[r²SCAN] α-quartz silicon dioxide, oxygen monovacancy (V(O)), lowest-energy structure taken separately for each charge (remark: not checked against measurements): relaxation volume of the defect with charge 0 = -8.4 Å^3, biaxial strain coefficient of the formation energy, (001) plane, tensile strain positive, charge state q = 0 = 29 meV/%, dE_f/dε for uniaxial stress ∥ [100] (ε > 0 in tension, q = 0, min. over orientations) = -1 meV/%, maximum ∂E_form/∂ε over orientations, uniaxial tension along [100] with lateral relaxation, charge state 0 = 38 meV/%
[ωB97M-V//ωB97X-D3(BJ)] the gas-phase dissociative ionization e⁻ + MoCl3(OMe) → MoCl3 + OCH3⁺ (rearranged) + 2 e⁻ (remark: not checked against measurements): 0 K thermochemical threshold energy = 10.36 eV
[r²SCAN] a-In-Ga-O (cation ratio In:Ga = 1:1), In atom (neighbours O at 2.15, 2.16, 2.19, 2.22 and 2.25 Å; nearest metal Ga at 3.20 Å; 4.97 Å from the defect) at an O vacancy (charge +1; the missing O was bonded to 2 In and 1 Ga; nearest metals In at 1.9 Å, In at 2.0 Å, Ga at 2.3 Å, Ga at 3.6 Å and Ga at 3.6 Å) (remark: not checked against measurements; a learned potential made the glass; this method's Ga and In couplings were 30 to 70% too small in two measured radicals; the isotropic part lacks core polarization; this form is never the stable one in HSE06): ¹¹⁵In isotropic hyperfine coupling constant = 96.0 MHz, ¹¹⁵In HFCC (smallest-magnitude principal component) = 94.8 MHz, intermediate-magnitude principal value of the ¹¹⁵In hyperfine tensor = 95.0 MHz, largest-magnitude principal value of the ¹¹⁵In hyperfine tensor = 98.2 MHz
[r2SCAN+rVV10 with PBEsol's Born charges and ε∞] rutile TiO2 with 2 Al_Ti and 1 V_O per 16-f.u. cell, lowest arrangement found, (100) film at -1% biaxial strain, space group Cm, the ideal rutile cell's axes, single domain at 0 K and fixed strain (remark: this method missed its lab check; the rutile cell can't hold a distortion that may lower it; undoped rutile TiO2 comes out much too soft): avg. static dielectric constant κ = 141, static dielectric constant εs normal to the film plane = 86.0, zero-frequency relative permittivity along a = 86.4, static dielectric constant along b = 76.7, c-axis static dielectric constant = 259
[r²SCAN] interstitial C at the metastable form of the coincidence interface of Si-terminated NiSi2(111) with N-terminated TiN(111), most stable site, solute coverage 1 atom per 0.88 nm², 7:12 coincidence cell, 10.9° rotation, TiN strained -2.8% and -2.8% (remark: an idealized interface, with no sites tried inside the TiN; the clean interface may be only metastable): smallest C-N spacing around the C solute = 1.29 Å, Bader partial charge of the C impurity atom = -0.12 e, C solute Voronoi volume = 10.5 Å^3
[LAK on r2SCAN geometries] amorphous InGaZnO4 quenched at 270 K/ps, Zn atom (bonded to 5 O; to 4 O without the defect; 2.56 Å from the defect) at interstitial H (charge +1; as a hydroxyl; nearest metals Zn at 2.2 Å, Ga at 2.4 Å, Zn at 2.6 Å, Zn at 2.7 Å and In at 2.7 Å) (remark: such values missed their lab check; a learned potential made the glass): ⁶⁷Zn quadrupolar coupling constant C_Q = 12.1 MHz
[HSE06] zircon-type hafnium orthosilicate, hydrogen–vacancy complex (H(i)–V(O)), charge 0, spin 1/2, about Cs symmetry, nucleus: Si with 1 H at 1.47 Å and 3 O at 1.62 Å, 3.18 Å from the atom with the most spin (remark: this charge is never the stable one): site spin magnetisation (Voronoi-cell integration) = 0.059 electrons, PAW-sphere s spin population of the atom = 0.034 electrons, integrated p spin density inside the atomic PAW sphere = 0.027 electrons, integrated d spin density inside the atomic PAW sphere = 0.009 electrons
[HSE06 on r2SCAN+rVV10 geometries] B1-phase AlN with Sc occupying 50% of cation sites, zero stress, one Al24Sc24N48 special quasirandom structure (SQS) (remark: this method missed its lab check): calculated E_gap (counting any defect levels) = 1.99 eV